{"formula": "Cd₈S₃Se₃Te₂", "sg": "Pm, no. 6", "case": "neutral Se_S center (site 1 of 2), 32-atom supercell, referenced to the pure elements", "xc": "r²SCAN+rVV10", "remark": "doubtful: it includes the strain energy of another functional's geometry", "energy of formation [eV]": 0.18}
{"formula": "FrSrF₃", "sg": "Pm-3m, no. 221", "case": "neutral Krᵢ center, 35-atom supercell, referenced to the pure elements", "xc": "GGA-PBEsol", "energy of formation [eV]": 1.79}
{"formula": "Co2Cu2Al3", "sg": "Cm", "case": "neutral Co-on-Al antisite (next to 2 Al, 5 Co and 3 Cu), 35-atom cell, from the pure elements", "xc": "GGA-PBEsol", "energy of formation [eV]": 1.01}
{"formula": "InNiSb", "sg": "F-43m", "case": "neutral Sb vacancy, 24-atom cell, from the pure elements", "xc": "GGA-PBEsol", "remark": "doubtful", "energy of formation [eV]": 1.54}
{"formula": "Mo₂RhPt", "sg": "P4/mmm, no. 123", "case": "neutral Rh_Mo center, 32-atom supercell, referenced to the pure elements", "xc": "HSE", "remark": "doubtful: it includes the strain energy of another functional's geometry", "energy of formation [eV]": 0.31}
{"formula": "FrLiPo", "sg": "P4/nmm", "case": "neutral Fr vacancy, 24-atom cell, from the pure elements", "xc": "r²SCAN", "energy of formation [eV]": 2.54}
{"formula": "LaRh₂ZnSi", "sg": "P4/nmm, no. 129", "case": "neutral Hᵢ center, 30-atom supercell, referenced to the pure elements", "xc": "HSE", "remark": "doubtful: it includes the strain energy of another functional's geometry", "energy of formation [eV]": 0.06}
{"formula": "Cd₃Zn₂SSe₄", "sg": "Cm, no. 8", "case": "neutral Znᵢ center, 30-atom supercell, referenced to the pure elements", "xc": "HSE", "remark": "doubtful: it includes the strain energy of another functional's geometry", "energy of formation [eV]": 2.47}
{"formula": "ordered Cs₀.₅Na₀.₅C", "sg": "Pbcm, no. 57", "case": "neutral Vac_Na center, 32-atom supercell, referenced to the pure elements", "xc": "GGA-PBEsol", "energy of formation [eV]": 3.15}
{"formula": "Sr₂RuPt₃Ge₄", "sg": "P-4m2, no. 115", "case": "neutral Ptᵢ center, 30-atom supercell, referenced to the pure elements", "xc": "r²SCAN+D3(BJ)", "energy of formation [eV]": 1.68}
{"formula": "HfNb₂TiO₈", "sg": "C2, no. 5", "case": "neutral Vac_Nb center, 36-atom supercell, referenced to the pure elements", "xc": "vdW-DF-C09", "remark": "doubtful: it includes the strain energy of another functional's geometry", "energy of formation [eV]": 0.80}
{"formula": "Hf₂TiSi₂", "sg": "P4/mbm, no. 127", "case": "neutral Ti_Hf center, 30-atom supercell, referenced to the pure elements", "xc": "r²SCAN", "energy of formation [eV]": 0.25}